r²SCAN predicts that Cu2CdSiS4 [Pmn21] (at 300 K) has a κ$_{L}$,a of 4.2 W/m-K, a κ$_{lat}$ (b axis) of 3.2 W/m-K and a c-axis lattice thermal conductivity of 4.2 W/m-K. r2SCAN+rVV10 predicts that Ca$_{5}$MnSe$_{6}$ [C2/m] (at 600 K) has a phonon thermal conductivity (κ$_{ph}$) of 2.1 W/m-K, an isotopically pure κ$_{ph}$ of 2.1 W/m-K, a lattice thermal conductivity κ$_{L}$ for 100 nm grains of 1.6 W/m-K, a thermal diffusivity of the lattice of 1.3 mm²/s, a C$_{V}$ of 1.65 MJ/(m³ K) and a heat-capacity-weighted anharmonic phonon linewidth as a percentage of frequency of 6.1. r²SCAN predicts that Al$_{2}$GeO$_{4}$ [Ama2] (at 600 K) has a κ$_{L}$,a of 4.8 W/m-K, a κ$_{lat}$ (b axis) of 4.4 W/m-K and a c-axis lattice thermal conductivity of 6.6 W/m-K. r2SCAN+rVV10 predicts that LiAlTe2 [I-42d] (at 300 K) has a κ$_{L}$,a of 5.6 W/m-K, a κ$_{lat}$ (b axis) of 5.6 W/m-K and a c-axis lattice thermal conductivity of 7.6 W/m-K. r2SCAN+U predicts that CoO$_{4}$SnZn [Imma] (at 300 K) has a phonon thermal conductivity (κ$_{ph}$) of 21 W/m-K, an isotopically pure κ$_{ph}$ of 22 W/m-K, a lattice thermal conductivity κ$_{L}$ for 100 nm grains of 8.7 W/m-K, a thermal diffusivity of the lattice of 7.5 mm²/s, a C$_{V}$ of 2.80 MJ/(m³ K) and a heat-capacity-weighted anharmonic phonon linewidth as a percentage of frequency of 1.4. r²SCAN predicts that BaSm2ZnO5 [Pnma] (at 300 K) has a phonon thermal conductivity (κ$_{ph}$) of 2.5 W/m-K, an isotopically pure κ$_{ph}$ of 2.5 W/m-K, a lattice thermal conductivity κ$_{L}$ for 100 nm grains of 2.0 W/m-K, a thermal diffusivity of the lattice of 1.0 mm²/s, a C$_{V}$ of 2.42 MJ/(m³ K) and a heat-capacity-weighted anharmonic phonon linewidth as a percentage of frequency of 3.7. r²SCAN predicts that BaBr$_{2}$O$_{6}$ [C2/c] (at 300 K) has a phonon thermal conductivity (κ$_{ph}$) of 1.2 W/m-K, an isotopically pure κ$_{ph}$ of 1.2 W/m-K, a lattice thermal conductivity κ$_{L}$ for 100 nm grains of 1.0 W/m-K, a thermal diffusivity of the lattice of 0.65 mm²/s, a C$_{V}$ of 1.78 MJ/(m³ K) and a heat-capacity-weighted anharmonic phonon linewidth as a percentage of frequency of 3.8. r2SCAN+rVV10 gives Au$_{2}$BaS$_{4}$Si [I222] (at 600 K) a κ$_{L}$,a of 1.3 W/m-K, a κ$_{lat}$ (b axis) of 0.39 W/m-K and a c-axis lattice thermal conductivity of 0.70 W/m-K. r²SCAN predicts that La$_{4}$O$_{4}$Se$_{3}$ [Amm2] (at 300 K) has a phonon thermal conductivity (κ$_{ph}$) of 4.4 W/m-K, an isotopically pure κ$_{ph}$ of 4.5 W/m-K, a lattice thermal conductivity κ$_{L}$ for 100 nm grains of 3.2 W/m-K, a thermal diffusivity of the lattice of 2.5 mm²/s, a C$_{V}$ of 1.76 MJ/(m³ K) and a heat-capacity-weighted anharmonic phonon linewidth as a percentage of frequency of 1.8. r2SCAN+rVV10 gives AgInSnTe$_{4}$ [I$\bar{4}$] (at 300 K) a κ$_{L}$,a of 2.1 W/m-K, a κ$_{lat}$ (b axis) of 2.1 W/m-K and a c-axis lattice thermal conductivity of 1.9 W/m-K. r2SCAN+U predicts that LaMoO4 [Cmcm] (at 600 K) has a κ$_{L}$,a of 4.3 W/m-K, a κ$_{lat}$ (b axis) of 1.5 W/m-K and a c-axis lattice thermal conductivity of 2.2 W/m-K. r2SCAN+U predicts that Ag$_{2}$CuFeO$_{4}$ [P2/m] (at 600 K) has a κ$_{L}$,a of 7.3 W/m-K, a κ$_{lat}$ (b axis) of 7.4 W/m-K and a c-axis lattice thermal conductivity of 13 W/m-K.